DFT results

DFT (r2SCAN) gives La3MgAg4 (P4/mmm) an absorption of a small sphere in water (400 to 700 nm) of 27 μm²/μm³ and an absorption of a small sphere in water (700 to 1350 nm) of 5.8 μm²/μm³. DFT (r2SCAN) gives the Ba-Pt-Ag compound Ba3Pt8Ag (R3m, rhombohedral) a resistivity times mean free path along worst axis of 16.8 ×10⁻¹⁶ Ω m². DFT (r2SCAN) predicts that Ge2HfO8Ti (I-4m2, tetragonal) has a calculated least direct gap of 3.40 eV and a calculated band gap with spin-orbit coupling of 3.21 eV. DFT (r2SCAN) gives the Ti-W-Al compound Ti2WAl (Fm-3m, cubic) a reflectance (450 nm) of 53 %, a reflectance (550 nm) of 55 %, a reflectance (633 nm) of 57 % and a reflectance (650 nm) of 58 %. DFT (r2SCAN) gives InO6SbZn2 (C2/c, monoclinic) an electrons per atom (filled shells, Zn 3d) of 9.9, a band centre from the valence band top (filled shells, Zn 3d) of -4.21 eV, an electrons per atom (filled shells, In 5s) of 0.6, a band centre from the valence band top (filled shells, In 5s) of -5.29 eV, an electrons per atom (filled shells, In 5p) of 0.7 and a band centre from the valence band top (filled shells, In 5p) of -3.58 eV. r2SCAN+rVV10 gives magnesium indium selenide (MgIn2Se4) (R-3m, rhombohedral) a shear modulus of 15.6 GPa, a Young's modulus of 40.7 GPa, a Poisson ratio of 0.30, a density of 4.98 g/cm³, a hydrostatic bulk modulus of 33.0 GPa and a universal anisotropy index of 1.0. DFT (r2SCAN) predicts that Ca3Mg7Rh4 (C2/m) has a states at the Fermi level per eV per atom of its element (Ca 3d) of 0.25 and a states at the Fermi level per eV per atom of its element (Rh 4d) of 0.31. DFT (r2SCAN) gives the Sr-Pd-Ag-Sn compound SrPdAgSn2 (I-4m2, tetragonal) an electrons per atom (filled shells, Pd 4d) of 9.4, a band centre from the Fermi level (filled shells, Pd 4d) of -2.92 eV, an electrons per atom (filled shells, Ag 4d) of 9.8, a band centre from the Fermi level (filled shells, Ag 4d) of -5.31 eV, an electrons per atom (filled shells, Sn 5s) of 1.5 and a band centre from the Fermi level (filled shells, Sn 5s) of -7.53 eV. r2SCAN+rVV10 gives the Ga-Sn-Bi compound Ga2SnBi2 (P4/mbm, tetragonal) a unscreened plasma energy of free electrons of 6.78 eV, a least unscreened plasma energy over polarisations of 6.21 eV, a lowest plasmon of 13.45 eV, a plasmonic quality −ε1/ε2 at 633 nm of 1.1, a sunlight absorbed by an opaque piece of 19 % and a daylight through a 10 nm film of 12 %. r2SCAN+rVV10 predicts that rubidium sodium strontium bromide (RbNaSr2Br6) (R3, rhombohedral) has a distance to the next valence band of 0.00 eV. DFT (r2SCAN) gives 99Ru Mössbauer spectroscopy of Ni-Ru-Ir compound NiRu4Ir7 (P-1, triclinic) a mean isomer shift against Ru metal of -0.11 mm/s. r2SCAN+rVV10 gives CsCdCmSe3 (Cmcm) an electron density of states mass of 1.4 m_e, an effective density of conduction states at 300 K of 4.2e+19 per cm³, a distance to the next conduction band of its spin of 0.00 eV, a hole mass of 1.3 m_e, a hole density of states mass of 1.8 m_e and an effective density of valence states at 300 K of 6.2e+19 per cm³. DFT (r2SCAN) predicts that the Zr-Ru-Ir compound Zr4RuIr3 (I4/mmm, tetragonal) has an energy of formation of -0.83 eV per atom. r2SCAN+U predicts that CrGeIrO6 (P4_2nm, tetragonal) has an elastic constant (C11) of 321 GPa, an elastic constant (C12) of 223 GPa, an elastic constant (C13) of 165 GPa, an elastic constant (C33) of 533 GPa, an elastic constant (C44) of 139 GPa and an elastic constant (C66) of 237 GPa. DFT (r2SCAN) gives the Sr-Ni-Ir compound SrNi2Ir (Pmmn, orthorhombic) an interband ε2 (0.5 eV) of 82, an interband ε2 (0.75 eV) of 28, an interband ε2 (1 eV) of 28, an interband ε2 (1.25 eV) of 28, an interband ε2 (1.5 eV) of 26 and an interband ε2 (2 eV) of 18. hybrid DFT (HSE06) gives barium calcium yttrium oxide (BaCa2Y6O12) (P-6, hexagonal) a calculated least direct gap of 4.59 eV and a calculated band gap with spin-orbit coupling of 4.58 eV.